First-principles data

Within DFT (r2SCAN), the (10-10) surface plane of CuNiSr2 (P63/mmc) (thickness t = 3.6 Å) is found to have a γ_surf of 0.84 J/m2.

Within hybrid DFT (HSE06), the (10-10) surface plane of Co2Fe (P-3m1) (thickness t = 10.2 Å) (remark: doubtful: it includes the strain energy of another functional's geometry) is found to have a γ_surf of 2.42 J/m2.

Within r²SCAN+D3(BJ)-ATM, the (11-20) surface plane of MgNSc2 (P63/mmc) (thickness t = 8.0 Å) (remark: doubtful: it includes the strain energy of another functional's geometry) is found to have a γ_surf of 1.53 J/m2.

The (110) surface plane of AgHfInS3 (Cmcm) (thickness t = 3.5 Å) was studied in DFT (r2SCAN), where its γ_surf equals 0.82 J/m2.

Within DFT (r2SCAN), the (010) surface plane of Co2Fe3Mn (Cmmm) (thickness t = 6.0 Å) (remark: doubtful) is found to have a γ_surf of 2.71 J/m2.

Within SCAN+rVV10, the (100) surface plane of O4Sn3 (Pbam) (thickness t = 18.2 Å) (remark: doubtful: it includes the strain energy of another functional's geometry) is found to have a γ_surf of 0.45 J/m2.

The (110) surface plane of Ta3VW4 (P4/mmm) (thickness t = 9.0 Å) was studied in r²SCAN+D3(BJ)-ATM+SOC (remark: doubtful: it includes the strain energy of another functional's geometry), where its γ_surf equals 3.34 J/m2.

The (100) surface of YCuSb2 (P4/nmm) (10.6 Å film) was studied in hybrid DFT (HSE06) (remark: doubtful: it includes the strain energy of another functional's geometry), where its γ_surf equals 0.87 J/m2.

The (100) surface plane of FeNb2Ta3 (Cmmm) (thickness t = 9.0 Å) was studied in r²SCAN+rVV10 (remark: doubtful: it includes the strain energy of another functional's geometry), where its γ_surf equals 2.63 J/m2.

Within DFT (PBEsol), the (11-20) surface plane of Hf2Mg3 (R-3m) (thickness t = 7.9 Å) is found to have a γ_surf of 1.34 J/m2.

The (101) surface plane of CrGe3Ti4 (I4/mcm) (thickness t = 6.6 Å) was studied in DFT (PBEsol) (remark: doubtful), where its γ_surf equals 2.12 J/m2.

The (010) surface plane of Al6Co5Fe (Cmmm) (thickness t = 18.0 Å) was studied in DFT (r2SCAN), where its γ_surf equals 2.62 J/m2.

The (010) surface plane of Ag3AuS2 (Ibam) (thickness t = 12.7 Å) was studied in PET-OMAD-S (machine-learned potential), where its γ_surf equals 0.23 J/m2.

The (311) surface plane of CrMo (Fd-3m) (thickness t = 7.2 Å) was studied in mBEEF (remark: doubtful: it includes the strain energy of another functional's geometry), where its γ_surf equals 3.33 J/m2.

The (100) surface plane of CaF6Ti (C2/m) (thickness t = 4.1 Å) was studied in HSEsol (remark: doubtful: it includes the strain energy of another functional's geometry), where its γ_surf equals 0.37 J/m2.

Within DFT-LDA, the (110) surface plane of AgAuCaIn (F-43m) (thickness t = 9.8 Å) (remark: doubtful: it includes the strain energy of another functional's geometry) is found to have a γ_surf of 0.88 J/m2.

Within PET-OMat-S (machine-learned potential), the (100) surface of ZrPd7As2 (I4/mmm) (4.0 Å film) is found to have a γ_surf of 1.19 J/m2.

The (110) surface plane of FeB-type SiTi (thickness t = 4.7 Å) was studied in vdW-DF-cx (remark: doubtful: it includes the strain energy of another functional's geometry), where its γ_surf equals 2.19 J/m2.

The (010) surface plane of Al2InIr2NiTi3 (Amm2) (thickness t = 12.5 Å) was studied in r²SCAN+rVV10, where its γ_surf equals 3.03 J/m2.

Within DFT (PBEsol), the (100) surface plane of HfPt8 (I4/mmm) (thickness t = 4.2 Å) is found to have a γ_surf of 2.53 J/m2.

The (101) surface plane of Fe3Pt2 (I4/mmm) (thickness t = 7.9 Å) was studied in WC (remark: doubtful: it includes the strain energy of another functional's geometry), where its γ_surf equals 2.60 J/m2.

The (010) surface of Ti4W (P21/m) (9.1 Å film) was studied in HISS (remark: doubtful: it includes the strain energy of another functional's geometry), where its γ_surf equals 2.39 J/m2.

Within r²SCAN+SOC, the (11-20) surface plane of CNTa2 (P-6m2) (thickness t = 4.5 Å) (remark: doubtful: it includes the strain energy of another functional's geometry) is found to have a γ_surf of 3.11 J/m2.

Within DFT (r2SCAN), the (010) surface plane of Pb3S2Te (C2/c) (thickness t = 13.0 Å) is found to have a γ_surf of 0.23 J/m2.